cinnabar-type mercuric selenide (space group #154); r2SCAN+rVV10; magnetic moment per atom: 0.00 μB per atom
CsCl-type potassium hydride; r2SCAN+rVV10; magnetic moment per atom: 0.00 μB per atom
cubic PdCa$_3$Sr (space group #221); PBEsol; magnetic moment per atom: 0.00 μB per atom
tetragonal CoMgGe (space group #129); r2SCAN (remark: the magnetic order is undecided); magnetic moment per atom: 0.00 μB per atom
hexagonal AlNiYb (space group #189); r2SCAN; magnetic moment per atom: 0.00 μB per atom
orthorhombic ZnBeNa$_2$P$_2$ (space group #72); vdW-DF3-opt2; magnetic moment per atom: 0.00 μB per atom
alpha-MoO3 (space group Pnma); r2SCAN+D4; magnetic moment per atom: 0.00 μB per atom
NaZnVO4 (space group Pc); r2SCAN; magnetic moment per atom: 0.00 μB per atom
tetragonal Co$_2$LaB$_2$ (space group #139); r2SCAN; magnetic moment per atom: 0.00 μB per atom
LiSc3O4 (space group Pm-3m); r2SCAN; magnetic moment per atom: 0.00 μB per atom
alpha-BaSnP$_2$O$_8$; r2SCAN; magnetic moment per atom: 0.00 μB per atom
Cu3Au-type InLa$_3$; r2SCAN+rVV10 (remark: the magnetic order is undecided); magnetic moment per atom: 0.17 μB per atom
HfSiO (space group P4/nmm); r2SCAN; magnetic moment per atom: 0.00 μB per atom
tetragonal BeLi$_2$SiS$_4$ (space group #82); HSE06; magnetic moment per atom: 0.00 μB per atom
tetragonal Pt$_2$Pd$_2$Ca$_2$As$_3$ (space group #119); r2SCAN; magnetic moment per atom: 0.00 μB per atom
hexagonal tin(II) selenide (SnSe) (space group #186); HSE06+D3; magnetic moment per atom: 0.00 μB per atom